Simulation summary

r²SCAN+rVV10 run on monoclinic ZnBe2S3 in C2, #5 finished: formation enthalpy = -1.13 eV atom⁻¹
r²SCAN+rVV10 run on monoclinic Co2NiCu3As3 in P2_1/m, #11 finished: formation enthalpy = -0.14 eV atom⁻¹
r²SCAN run on tetragonal Sr2NbMoO6 in P4/mbm, #127 finished: formation enthalpy = -2.90 eV atom⁻¹
r²SCAN run on BaMg2In2N4 in P-3m1 finished: formation enthalpy = -0.52 eV atom⁻¹